1. low-density amorphous InGaZnO₄ (4.75 g/cm³), Ga atom (neighbours O at 1.79, 1.88 and 1.99 Å; H at 1.56 Å; nearest metal Ga at 3.02 Å; 1.56 Å from the defect) at interstitial H (charge -1; as H on metal; nearest metals Ga at 1.6 Å, Ga at 3.3 Å, Zn at 3.5 Å, Zn at 3.5 Å and Ga at 3.6 Å): LAK ΔSCF on r²SCAN geometries (remark: not checked against measurements; a learned potential made the glass; usually not the lowest form at this charge; includes a lasting rearrangement of the glass; without the cell's charged background, about 0.2 eV higher per unit of positive charge) Ga 2p XPS binding energy shift vs. the mean over Ga atoms in the defect-free film -0.77 eV
2. Ga₂O₃ in the amorphous state, Ga atom (with a share of the trapped electrons; neighbours O at 1.88, 1.94, 2.04 and 2.07 Å; nearest metal Ga at 2.60 Å; 1.63 Å from the defect) at an O vacancy (charge 0; the missing O was bonded to 3 Ga; nearest metals Ga at 1.4 Å, Ga at 1.6 Å, Ga at 2.1 Å, Ga at 3.0 Å and Ga at 3.4 Å): LAK ΔSCF on r²SCAN geometries (remark: not checked against measurements; a learned potential made the glass) Ga 2p XPS binding energy shift vs. the mean over Ga atoms in the defect-free film -0.25 eV
3. diamond cubic Si (space group Fd-3m), C on Si's site next to Ga on Si's site, charge -1, atom: Ga with 1 C at 2.15 Å and 3 Si at 2.44 Å, part of the defect: HSE06 ΔSCF on r²SCAN geometries (remark: such values missed their lab check, which had only other elements; one k-point can split like atoms by about 0.3 eV) ΔEB(Ga 2p) relative to Ga_Si (q = -1) 0.41 eV
4. amorphous In-Ga-Zn oxide (In:Ga:Zn = 1:3:6), Ga atom (neighbours O at 1.82, 1.84 and 1.86 Å; H at 1.67 Å; nearest metal Zn at 2.96 Å; 1.67 Å from the defect) at an O vacancy holding one H (charge -1; as H on metal; the missing O was bonded to 1 In, 1 Ga and 2 Zn; nearest metals Ga at 1.9 Å, Zn at 2.0 Å, Zn at 2.3 Å, In at 2.9 Å and Zn at 3.5 Å): r²SCAN ΔSCF (remark: not checked against measurements; a learned potential made the glass; it may ionize in a larger cell; metals trap two of the electrons, and in HSE06 such forms are almost never as stable as charge +1; without the cell's charged background, about 0.2 eV higher per unit of positive charge) Ga 2p XPS binding energy shift vs. the mean over Ga atoms in the defect-free film 0.32 eV
5. amorphous In-Ga-Zn oxide (In:Ga:Zn = 1:4:1), Ga atom (with a share of the trapped electrons; neighbours O at 1.84, 1.86 and 1.92 Å; nearest metal In at 2.59 Å; 2.91 Å from the defect) at an O vacancy holding one H (charge -1; as H on metal; the missing O was bonded to 3 Ga; nearest metals Ga at 1.8 Å, Ga at 2.0 Å, Ga at 2.3 Å, In at 2.8 Å and Ga at 2.9 Å): r²SCAN ΔSCF (remark: not checked against measurements; a learned potential made the glass; metals trap two of the electrons, and in HSE06 such forms are almost never as stable as charge +1; includes a lasting rearrangement of the glass; without the cell's charged background, about 0.2 eV higher per unit of positive charge) Ga 2p XPS binding energy shift vs. the mean over Ga atoms in the defect-free film -0.36 eV
6. amorphous Ga-Zn-O with Ga:Zn = 5:1, Ga atom (with a share of the trapped electrons; neighbours O at 1.85 and 1.92 Å; H at 1.63 Å; nearest metal Ga at 2.48 Å; 1.35 Å from the defect) at an O vacancy holding one H (charge -1; as H on metal; the missing O was bonded to 3 Ga; nearest metals Ga at 1.3 Å, Ga at 2.0 Å, Ga at 2.4 Å, Ga at 3.0 Å and Ga at 3.5 Å): LAK ΔSCF on r²SCAN geometries (remark: not checked against measurements; a learned potential made the glass; metals trap two of the electrons, and in HSE06 such forms are almost never as stable as charge +1; without the cell's charged background, about 0.2 eV higher per unit of positive charge) Ga 2p XPS binding energy shift vs. the mean over Ga atoms in the defect-free film -0.72 eV
7. amorphous SiO₂ on an amorphous InGaZnO₄ substrate, Ga atom (bonded to 5 O at 1.86 to 2.12 Å; 5.2 Å into the amorphous InGaZnO4 from the interface) in a stack: r²SCAN ΔSCF on HSE06 geometries (remark: atoms' shifts narrowly missed their lab check; one small model of the interface) gallium 2p binding energy minus its average over the interior of the amorphous InGaZnO₄ layer 0.01 eV
8. wurtzite GaN (space group P6₃mc), vacancy–vacancy defect pair (v_Ga–v_N), charge -2, atom: Ga with 4 N at 1.86 to 1.99 Å, 3.1 Å from the defect: PBEsol ΔSCF on r²SCAN geometries (remark: such values missed their lab check, which had only other elements) binding-energy shift of the Ga 2p photoemission peak from its position in the defect-free material -1.08 eV
9. amorphous In-Ga oxide (In:Ga = 1:5), Ga atom (with a share of the trapped electrons; neighbours O at 1.87, 1.95 and 2.02 Å; nearest metal Ga at 2.56 Å; 1.48 Å from the defect) at an O vacancy (charge 0; the missing O was bonded to 3 Ga; nearest metals Ga at 1.5 Å, Ga at 1.6 Å, Ga at 2.3 Å, In at 3.1 Å and Ga at 3.4 Å): HSE06 ΔSCF on r²SCAN geometries (remark: not checked against measurements; a learned potential made the glass) Ga 2p XPS binding energy shift vs. the mean over Ga atoms in the defect-free film -0.33 eV
10. amorphous indium gallium zinc oxide with an atomic ratio of In:Ga:Zn = 1:3:2, Ga atom (neighbours O at 1.83, 1.89 and 1.92 Å; H at 1.60 Å; nearest metal Zn at 2.81 Å; 1.6 Å from the defect) at an O vacancy holding two H (charge 0; as two H on metals; the missing O was bonded to 1 Ga and 3 Zn; nearest metals Ga at 1.8 Å, Zn at 2.0 Å, Zn at 2.2 Å, Zn at 2.2 Å and Ga at 3.0 Å): r²SCAN ΔSCF (remark: not checked against measurements; a learned potential made the glass) Ga 2p XPS binding energy shift vs. the mean over Ga atoms in the defect-free film 0.28 eV
11. amorphous Ga-Zn-O with Ga:Zn = 1:2, Ga atom (neighbours O at 1.92, 1.93, 1.96 and 1.99 Å; H at 1.62 Å; nearest metal Zn at 2.97 Å; 1.62 Å from the defect) at an O vacancy holding two H (charge 0; as two H on metals; the missing O was bonded to 1 Ga and 3 Zn; nearest metals Zn at 1.6 Å, Ga at 1.9 Å, Zn at 1.9 Å, Zn at 3.0 Å and Zn at 3.2 Å): r²SCAN ΔSCF (remark: not checked against measurements; a learned potential made the glass) Ga 2p XPS binding energy shift vs. the mean over Ga atoms in the defect-free film -0.23 eV
12. amorphous indium gallium zinc oxide with an atomic ratio of In:Ga:Zn = 1:1:2, Ga atom (with a share of the trapped electrons; neighbours O at 1.87, 1.87, 2.16 and 2.34 Å; nearest metal Ga at 2.68 Å; 1.59 Å from the defect) at an O vacancy (charge 0; the missing O was bonded to 2 Ga and 1 Zn; nearest metals Ga at 1.6 Å, Ga at 1.6 Å, Zn at 2.4 Å, Zn at 3.2 Å and Zn at 3.6 Å): r²SCAN ΔSCF (remark: not checked against measurements; a learned potential made the glass) Ga 2p XPS binding energy shift vs. the mean over Ga atoms in the defect-free film -0.15 eV